Computed values

## OH/H-terminated Ge(100)-(2×1) (one of each per dimer, all OH on one side of the row), etch step (*Ge)2(*GeH)Ge(OH) + HF(g) + H2O(g) → (*Ge)2GeF(OH) + *GeH2 + H2O(g) (HF breaking the Ge-Ge dimer bond, with H2O as the proton's relay), at the Ge that loses its 2.51 Å bond, starting from O at 1.80 Å and Ge at 2.44, 2.45, 2.51 Å, 1.28 nm² surface cell
r²SCAN+rVV10 results
Ge-F distance at the transition state (a bond that the reaction forms): 2.17 Å
O-H distance at the transition state (a bond that the reaction forms): 1.39 Å
Ge-H distance at the transition state (a bond that the reaction forms): 2.30 Å
scissile F–H bond length in the transition structure: 1.02 Å
scissile O–H bond length in the transition structure: 1.00 Å
scissile Ge–Ge bond length in the transition-state geometry: 3.49 Å

## Si0.5Ge0.5(100)-(2×1), with one H on each dimer atom, etch step (*Ge)(*Si)(*SiH)GeH + HF(g) → (*Ge)(*Si)GeHF + *SiH2 (HF breaking the Ge-Si dimer bond), at the Ge that starts bonded to H at 1.54, Si at 2.40, Si at 2.46 and Ge at 2.44 Å, whose 2.46 Å bond breaks, 1.22 nm² cell
r²SCAN+rVV10 results
remark: one random arrangement of the alloy
Ge-F distance at the transition state (a bond that the reaction forms): 2.25 Å
Si-H distance at the transition state (a bond that the reaction forms): 2.02 Å
scissile F–H bond length in the transition structure: 1.02 Å
scissile Ge–Si bond length in the transition structure: 3.32 Å
lower bound on the magnitude of the TS imaginary frequency: 255 cm⁻¹